* intermetallic CuIn₂Sn₂(110) slab (#15), slab thickness = 11.2 Å: HSE06 work function φ 4.1 eV